Computed values

OH-terminated amorphous InGaZnO4 (6.9 OH nm⁻²), band of the bend of OH bonded to two Zn (mixed with the Ga-O stretch of OH bonded to Ga; the 3rd highest in wavenumber of 3 such; one mode per cell), 1.2 nm² cell; r2SCAN+rVV10 (remark: one small patch, and a learned potential made the glass); share of the assigned vibration in the band 52 %
H-terminated 4H-SiC(000-1), reaction SiH3(g) + H* → SiH4(g) (abstraction by a radical) at a surface C atom, 0.98 nm² cell; RPBE//r2SCAN+rVV10 (remark: not checked against measurements); E_ads before reaction (negative = bound) 0.05 eV; reaction energy with reactants and products at infinite separation 0.36 eV; pre-desorption reaction energy E_rxn (vs. separated reactants) 0.43 eV; desorption energy E_des of the gaseous product -0.07 eV
wurtzite gallium mononitride, nickel interstitial (Ni(i)), charge +1, spin 1/2, about Cs symmetry, nucleus: Ni with 3 N at 1.92 to 1.98 Å and 6 Ga at 2.31 to 2.46 Å, part of the defect and with the most spin; DD-PBE0 on HSE06 geometries (remark: not checked against measurements); eQV_zz/h for ⁶¹Ni -56.5 MHz
MeSO3H adsorbed on β-Si3N4(0001) with 6.0 NH2 and 6.0 NH per nm², coverage 0.67 per nm², reacted: split into CH3SO3 (unbound) and H (on N), 1 O-H bond opened; RPBE-D3//r2SCAN+rVV10 (remark: not checked against measurements; other products may be lower); reactive adsorption energy relative to the gas-phase molecule (negative = exothermic) -1.55 eV
α-cristobalite SiO2(101) with 4.9 Q³ silanols/nm², surface O atom (bonded to H and Si, and to Zr of the adsorbate; 0.3 Å below the adsorbate-free surface's top heavy atom) beside intact adsorbed ZrCl4, coverage 0.61 per nm²; r2SCAN on r2SCAN+rVV10 geometries; ground-state partial charge on O from Bader analysis -1.47 e; q_Bader(O) with the core hole (hole charge included) -0.95 e
H-covered 2×2 GaN(0001) with adsorbed N adatoms, neutral S atom on N's site, 1.05 nm² cell; r2SCAN+rVV10 (remark: includes a rearrangement of the surface; the polar slab has an unscreened field); Bader charge of the S atom (in an adatom's place) -0.50 e; Bader charge of the S atom (in the second atomic layer) -0.94 e
gas-phase reaction VO(NH2)3⁻ → V(NH2)3 + O⁻; ωB97M-V//ωB97X-D3(BJ) (remark: not checked against measurements; unsure, as CCSD(T) disagrees); dissociation energy at 0 K 5.67 eV
Ru (elemental ruthenium) (P63/mmc, No. 194), phosphorus interstitial (P(i)), under 1 bar of P2, if no compound forms; PBEsol on rescaled r2SCAN geometries (remark: not checked against measurements; the small cell strains the interstitial, raising its energy); base-10 logarithm of the solid solubility of phosphorus at 100 °C in atoms per matrix atom -37.6; base-10 logarithm of the solid solubility of phosphorus at 400 °C in atoms per matrix atom -23.2; base-10 logarithm of the solid solubility of phosphorus at 800 °C in atoms per matrix atom -16.4